Computed values

Formula & Case & Method & Remark & O 1s chemical shift in binding energy, referenced to the average of all O sites in the defect-free film [eV] \\
\hline
amorphous InGaZnO$_4$ generated with a cooling rate of 270 K/ps & O atom (of a hydroxyl; neighbours Zn at 1.98 Å (which has 4 O), Zn at 1.99 Å (5 O), In at 2.13 Å (5 O); H at 1.030 Å; 1.03 Å from the defect) at interstitial H (charge +1; as a hydroxyl; nearest metals Zn at 2.4 Å, Zn at 2.5 Å, Zn at 2.6 Å, Ga at 2.6 Å and In at 2.6 Å) & LAK ΔSCF on r2SCAN geometries & a learned potential made the glass; without the cell's charged background, about 0.2 eV higher per unit of positive charge & 0.99 \\